Calculations on Al on Si's site next to a vacancy of Si in diamond cubic Si (Fd-3m) (net spin 0 μB at charge +1 and 1 μB at charge 0) with HISS (remark: this method missed its lab check) yield a (+/0) level relative to the valence band maximum of 0.34 eV and a (+/0) level's depth below the conduction band minimum of 1.08 eV.